{"formula": "SnGeSi2O8", "sg": "C2", "case": "-2% uniaxial strain along [100]", "xc": "DFT-PBE", "volume [Å³/atom]": 16.0}
{"formula": "tetragonal Ba2S3", "sg": "I4_1md", "xc": "SevenNet-0+D3(BJ) (machine-learned potential)", "volume [Å³/atom]": 28.5}
{"formula": "tetragonal ZnCaO2", "sg": "P-4m2", "xc": "rigid-ion Morse (force field)", "remark": "doubtful: it relaxed to a cell whose proportions differ from the given one's by over 8%; without LO-TO splitting", "highest zone-center phonon [cm-1]": 555}
{"formula": "monoclinic CuLiO2", "sg": "C2/m", "case": "at 5 GPa", "xc": "DFT-PBE", "computed smallest direct gap [eV]": 0.765}
{"formula": "V2ReRu", "sg": "Fm-3m", "case": "on the lattice of Ta2ReRu", "xc": "DFT-PBE", "density of states within about 0.2 eV of the Fermi level [states/eV per atom]": 1.213, "mean Fermi velocity [10⁵ m/s]": 2.384, "largest spin moment on one atom [μB]": 0.099}
{"formula": "monoclinic VTaSe5", "sg": "Pm", "xc": "DFT-PBE", "remark": "doubtful", "electron effective mass [m_e]": 3.01}
{"formula": "pyrochlore Lu2Ti2O7", "sg": "Fd-3m", "xc": "DFT-PBEsol", "lattice constant a [Å]": 9.918, "density [g/cm³]": 7.593, "mean distance to the nearest neighbour [Å]": 1.999, "experimental value": "a = 10.019 Å (cubic pyrochlore), density = 7290 kg/m³"}
{"formula": "tetragonal SnTiPb2O6", "sg": "P4/mmm", "xc": "SevenNet-0 (machine-learned potential)", "remark": "without LO-TO splitting", "highest zone-center phonon [cm-1]": 715}
{"formula": "orthorhombic Sn3Ge3Si2", "sg": "Pmm2", "case": "+2% strain applied along the [010] axis", "xc": "DFT-PBEsol", "lattice constant a [Å]": 4.172, "lattice constant b [Å]": 4.307, "lattice constant c [Å]": 11.82, "density [g/cm³]": 4.925, "mean distance to the nearest neighbour [Å]": 2.543, "shortest distance from Si to its first shell of neighbours [Å]": 2.467}
{"formula": "tetragonal TiZrPb2O6", "sg": "P4mm", "case": "+0.8% biaxial strain parallel to (001)", "xc": "DFT-PBEsol", "remark": "doubtful", "electron effective mass [m_e]": 0.84}
{"formula": "AlPS4", "sg": "P222", "xc": "PBE+D3(BJ)", "lowest optical phonon at the zone centre (negative if imaginary) [cm⁻¹]": 36.93, "mean electronic relative permittivity": 4.229, "long-wavelength refractive index (mean over directions)": 2.056}
{"formula": "monoclinic SnIn2CdSb4", "sg": "Cm", "case": "+0.75% biaxial strain parallel to (001)", "xc": "DFT-PBEsol", "energy relative to the unstrained cell [meV/atom]": 0.757, "mean in-plane stress, positive in tension [GPa]": 0.487}
{"formula": "Cd3SSeTe", "sg": "P3m1", "case": "-2% biaxial strain in the (11-20) plane", "xc": "PBE+D3(BJ)", "computed smallest direct gap [eV]": 0.166}
{"formula": "orthorhombic HfZrPb2O6", "sg": "Pmm2", "case": "+1.6% strain applied along the [001] axis", "xc": "DFT-PBE", "lattice constant a [Å]": 4.137, "lattice constant b [Å]": 8.278, "lattice constant c [Å]": 4.333, "density [g/cm³]": 8.729, "mean distance to the nearest neighbour [Å]": 2.144, "shortest distance from O to its first shell of neighbours [Å]": 1.979}
{"formula": "orthorhombic InAlLa2GeSi", "sg": "Imm2", "case": "+1.5% strain applied along the [100] axis", "xc": "PET-OMat-S (machine-learned potential)", "energy relative to the unstrained cell [meV/atom]": 1.165, "uniaxial stress, positive in tension [GPa]": 0.981}
{"formula": "monoclinic PtTiCa2O6", "sg": "C2/m", "case": "+1% biaxial strain parallel to (010)", "xc": "DFT-PBEsol", "longest distance from Ti to its first shell of neighbours [Å]": 2.013, "strain normal to the (010) plane [%]": -0.403}
{"formula": "monoclinic Sn2Ge2STe3", "sg": "Cm", "xc": "revPBE", "remark": "doubtful: it includes the strain energy of another functional's geometry", "formation energy [eV/atom]": -0.19}
{"formula": "rhombohedral Bi2Ni2TiSr", "sg": "R3m", "case": "-0.8% biaxial strain parallel to (0001)", "xc": "DFT-PBEsol", "density of states within about 0.2 eV of the Fermi level [states/eV per atom]": 0.311, "energy relative to the unstrained cell [meV/atom]": 1.453, "mean in-plane stress, positive in tension [GPa]": -1.134}
{"formula": "TiWC", "sg": "P3m1", "case": "at 5 GPa", "xc": "DFT-PBE", "density of states within about 0.2 eV of the Fermi level [states/eV per atom]": 0.321, "mean Fermi velocity [10⁵ m/s]": 2.201}
{"formula": "rhombohedral Hf5SiN8", "sg": "R-3m", "xc": "DFT-PBE", "density [g/cm³]": 9.742, "mean distance to the nearest neighbour [Å]": 2.047, "lattice constant a [Å]": 6.367, "lattice constant c [Å]": 15.04, "mean distance from the Hf site to its first shell of neighbours [Å]": 2.150}
{"formula": "E-phase NiTiSi", "xc": "DFT-PBE", "longest distance from Ni to its first shell of neighbours [Å]": 2.900}
{"formula": "Co3NiSi4", "sg": "R3", "xc": "DFT-PBEsol", "remark": "doubtful: it includes the strain energy of another functional's geometry", "formation energy [eV/atom]": -0.67}
{"formula": "In2HfSiO7", "sg": "Cm", "xc": "r²SCAN+rVV10", "computed band gap [eV]": 3.32}
{"formula": "monoclinic PtVSe4", "sg": "C2/m", "case": "+2.4% biaxial strain parallel to (100)", "xc": "PBE+D3(BJ)", "volume [Å³/atom]": 20.4}